Formula	Space group	System	Theory	Remark	Result	experiment
orthorhombic Ti3Ni2PdGe3	Amm2	-	r2SCAN	-	enthalpy of formation -0.68 eV per atom	-
cubic beryllium oxide (BeO)	F-43m	+3% (001) biaxial strain, out-of-plane dimension fixed	PBEsol	without LO-TO splitting	highest-frequency Γ mode without LO–TO splitting 652 1/cm	unstrained BeO (bromellite, P63mc): highest zone-centre phonon = 1097 cm⁻¹ (Raman)
rhombohedral zinc silicon nitride (ZnSiN2)	R-3m	-	PET-OMat-S+D3(BJ) (machine-learned potential)	-	VRH shear modulus G 94.19 GPa; E_Hill 252.0 GPa; C11 513.7 GPa; C12 145.2 GPa; C13 132.7 GPa; C33 480.1 GPa	-
monoclinic Ca6Se3O2	C2/m	-	r2SCAN	without LO-TO splitting	highest-frequency Γ mode without LO–TO splitting 310 1/cm	-
trigonal TiSi2C3	P3m1	-	LDA	doubtful	effective mass of electrons 0.96 m_e	-
cubic PdBi2	Pa-3	-	SCAN+rVV10	-	computed band gap 0.00 eV	PdBi2 (α, C2/m): band gap = 0 eV (a metal, no gap)
orthorhombic La2Au3Ga	Pmm2	-	PET-OMAD-S (machine-learned potential)	doubtful: it relaxed to a cell whose proportions differ from the given one's by over 8%	volume per atom 22.8 Å3/atom	-
trigonal ordered ZrS0.5SeTe0.5	P3m1	-	HSE06+D3(BJ)	-	enthalpy of formation -1.49 eV per atom	-
trigonal ordered W0.5Mo0.5SiC2	P3m1	+2% strain along the [0001] axis, no transverse cell relaxation	PBEsol	without LO-TO splitting	highest-frequency Γ mode without LO–TO splitting 777 1/cm	-
Mg2SeTe	P3m1	-0.5% biaxial strain in the (0001) plane	HSE06	-	computed direct band gap 2.613 eV	-
monoclinic ordered Hf0.25Zr0.5Ti0.25O2	Pm	(001)-plane biaxial strain: +2%	PBEsol	-	lowest optical-branch frequency at the BZ center (negative for an imaginary mode) -122.6 1/cm; mean high-frequency relative permittivity 3.413; orientationally averaged refractive index in the long-wavelength limit 1.847	-
rhombohedral CaBi2SnO6	R3	-	r2SCAN	-	enthalpy of formation -1.85 eV per atom	-
tetragonal La2PTe	P4/mmm	-	r2SCAN	-	e-ph resistivity at 300 K (I ∥ ab) 22.38 μΩ·cm; 300 K lattice-scattering resistivity along c 26.78 μΩ·cm; total EPC strength λ 0.281; electronic mean free path ℓ at 300 K 9.180 nm	-
tetragonal AgPbTeF	P4/nmm	6 GPa	r2SCAN	-	lowest optical-branch frequency at the BZ center (negative for an imaginary mode) 47.93 1/cm; mean high-frequency relative permittivity 10.24; orientationally averaged refractive index in the long-wavelength limit 3.201	-
monoclinic MgSbS2Cl	C2/m	-	r2SCAN	-	enthalpy of formation -1.16 eV per atom	-
orthorhombic TiMo2Co	Imm2	-	HSEsol	-	average DOS within approximately ±0.2 eV of the Fermi level 0.460 states/eV per atom; spin polarization ratio near the Fermi energy 2.83 %; largest atomic spin magnetic moment 1.918 μB	-